Computed values

Compound & Space group & Method & Result \\
\hline
Ir2VGa & I4/mmm & r²SCAN & spin contribution to the total magnetic moment with SOC 0.50 μB per formula unit \\
tetragonal MgTa$_2$Co$_2$ & #127 & r²SCAN & tantalum 5d density of states at the Fermi energy per eV per tantalum atom 0.38; cobalt 3d density of states at the Fermi energy per eV per cobalt atom 0.32 \\